Q: What does DFT-PBEsol give for Nb₁₂Ta₆Bi₄O₁₃ (space group #123)?
A: The crystallographic density Dx is 9.98 g/cm^3, the energy relative to the most stable decomposition products is 65 meV atom⁻¹ and the electronic density of states at the Fermi level N(EF) is 0.50 per eV per atom.

Task: estimate the the bands' velocities (r²SCAN, with PBEsol's spin-orbit correction) result for In₃LuNa₂Te₆ (space group #164) (spin-orbit: if heavy).
Answer: ħω_p (r2SCAN, incl. any SOC correction) 2.69 eV

Task: estimate the DFT-r2SCAN result for cubic perovskite TiBaO₃ (211).
Answer: IP 6.16 eV

Q: What does r²SCAN+rVV10 give for MoCoN₃ (space group #148)?
A: The formation energy from the elements is -0.04 eV/atom.

Q: What does r²SCAN with the coupling to phonons give for NbZrC₂ (space group #166) (spin-orbit: if heavy)?
A: The r2SCAN electronic specific heat coefficient γ, including any spin-orbit correction is 4.67 mJ/(mol K²).

Task: estimate the r²SCAN, quasi-harmonic to first order result for scheelite-type ZrGeO₄.
Answer: direction-averaged linear expansion coefficient αL(300 K) computed with the r2SCAN functional 4.8 ppm/K, r²SCAN mean coefficient of linear thermal expansion (CLTE) between 300 and 1000 K 6.2 ppm/K, mode-averaged Grüneisen parameter at 300 K calculated with the r²SCAN functional 1.13 and thermal pressure coefficient αK_T at 300 K calculated with r²SCAN 3.18 MPa/K

Task: estimate the DFT-r2SCAN result for Sc2TcCu (space group Fm-3m).
Answer: energy relative to the most stable decomposition products 26 meV atom⁻¹ and electronic density of states at the Fermi level N(EF) 0.48 per eV per atom

Q: What does HSE06+D3 give for ReSnO₃ (space group #148) (temperature: 300)?
A: The component of the lattice thermal conductivity tensor along c at 300 K (DFT-HSE06, BTE) is 4.50 W m⁻¹ K⁻¹.

Q: What does r²SCANh give for Bi6ThO12 (space group P1)?
A: The calculated min. direct gap is 2.70 eV, the calculated fundamental gap including spin–orbit effects is 2.57 eV, the crystallographic density Dx is 9.24 g/cm^3 and the energy relative to the most stable decomposition products is 43 meV atom⁻¹.

Q: What does DFT-r2SCAN give for Y₂O₄ (space group #12)?
A: The shear modulus of elasticity is 48.6 GPa and the Young's modulus is 131 GPa.

Task: estimate the DFT-PBEsol result for TlPbTa₃O₁₀TeF₂ (space group #19) (temperature: 300).
Answer: c-axis lattice thermal conductivity at 300 K (BTE, PBEsol) 0.69 W m⁻¹ K⁻¹

Q: What does r²SCAN+rVV10 give for SnPb₃Ge₄Te₈ (011̄5) (space group #160)?
A: The γ_surf is 0.39 J/m².

Task: estimate the r²SCAN+U result for the (10-11) surface of Mg3NiSi2O8 (space group R-3m).
Answer: γ_surf 2.03 J/m²

Task: estimate the TASK result for Pt₂KS₃ (space group #166).
Answer: calculated TASK band gap indirectness (E_dir − Eg) 0.00 eV

Q: What does DFT-HSE06 give for Al4B6O15 (space group R3)?
A: The calculated bandgap energy is 7.76 eV.

Task: estimate the r²SCAN+U result for V₂MgO₃ (space group #164).
Answer: calculated min. direct gap 2.56 eV